A Fe-on-Si substitution in alpha-quartz silica (charge +1, spin 3/2, about C2 symmetry, nucleus: O with 2 Si at 1.60 to 1.63 Å, 4.22 Å from the atom with the most spin, mean of 2 alike, the lower in isotropic coupling's size of 2 such) was studied in HSE06, where its ¹⁷O isotropic hyperfine coupling constant equals -0.65 MHz, its A_dip(¹⁷O) (A∥ = A_iso + 2A_dip) equals -0.50 MHz, its electric quadrupole interaction constant eQV_zz/h of O-17 equals -5.31 MHz, its asymmetry of the EFG tensor equals 0.28, its Voronoi spin population of the atom equals 0.004 electrons and its l = 1 component of the spin population in the atom's PAW sphere equals 0.004 electrons.